DFT results

DFT (PBE) run on Li5Bi (space group #155), (10-10) slab, 6.1 Å film finished: γ_surf = 0.36 J/m^2
rev-vdW-DF2 run on BaCu2S2 (space group #139), (100) slab, 3.9 Å film (remark: doubtful: it includes the strain energy of another functional's geometry) finished: γ_surf = 0.78 J/m^2
PET-MAD-S 1.6 (machine-learned potential) run on HfTiN (space group #31), (100) slab, 6.2 Å film finished: γ_surf = 2.61 J/m^2
PET-OMat-S (machine-learned potential) run on CoCuAl (space group I4mm), (110) surface, 4.0 Å film finished: γ_surf = 1.63 J/m^2
DFT (PBEsol) run on Re2Ni4GaAl (space group C2/m), (100) surface, 7.1 Å film finished: γ_surf = 2.55 J/m^2
DFT (r2SCAN) run on BaNiS2 (space group #129), (100) slab, 6.5 Å film (remark: doubtful: it includes the strain energy of another functional's geometry) finished: γ_surf = 0.70 J/m^2
DFT (PBEsol) run on ZnSnO3 (space group #12), (001) slab, 5.9 Å film finished: γ_surf = 0.73 J/m^2
WC run on fluorite-type CoSi2, (111) slab, 18.6 Å film (remark: doubtful: it includes the strain energy of another functional's geometry) finished: γ_surf = 1.70 J/m^2
MACE-MPA-0 (machine-learned potential) run on ScYAlN3 (space group #156), (11-20) slab, 9.5 Å film finished: γ_surf = 1.68 J/m^2
DFT (r2SCAN) run on zinc-blende CuCl (space group #216), (110) slab, 3.8 Å film finished: γ_surf = 0.14 J/m^2
DFT (PBE) run on Sc5InN6 (space group #12), (100) slab, 9.6 Å film finished: γ_surf = 2.51 J/m^2
DFT (r2SCAN) run on PtPdSi2 (space group Pmc21), (010) surface, 12.0 Å film finished: γ_surf = 2.09 J/m^2